First-principles data

r²SCAN predicts that Al2PtSc8 (space group Immm, orthorhombic) has a resistivity × MFP, worst axis of 108 ×10⁻¹⁶ Ω m².
r²SCAN predicts that CaY2 (space group I4/mmm) has a resistivity × MFP, worst axis of 51.1 ×10⁻¹⁶ Ω m² and a current spin polarization of -45 %.
r²SCAN gives Pt3Ru2 (space group R-3m, rhombohedral) a resistivity × MFP, worst axis of 11.9 ×10⁻¹⁶ Ω m².
r²SCAN predicts that Ge2PdRhY (space group P4/nmm, tetragonal) has a resistivity × MFP, worst axis of 27.1 ×10⁻¹⁶ Ω m².
r²SCAN predicts that TiNbZn4 (space group Pmmm) has a resistivity × MFP, worst axis of 30.4 ×10⁻¹⁶ Ω m².
r²SCAN gives B4Ru4Y (space group I41/acd, tetragonal) a resistivity × MFP, worst axis of 24.6 ×10⁻¹⁶ Ω m².
r²SCAN predicts that YPt8Sb2 (space group C2/m) has a resistivity × MFP, worst axis of 39.4 ×10⁻¹⁶ Ω m².
r²SCAN predicts that AuFe2O (space group Ima2, orthorhombic) has a resistivity × MFP, worst axis of 42.9 ×10⁻¹⁶ Ω m² and a current spin polarization of 17 %.